compound, space group, system, method, substitution energy [eV]
monoclinic Cd₂HgSe₂Te, #8, "Sb_{Se} (next to 2 Cd and 2 Hg), 1/12 substitution", hybrid DFT (HSE06), 2.1
Pt3In2, P63/mmc, "Bi substituting for Pt, 1 in 24", DFT (PBEsol), 2.0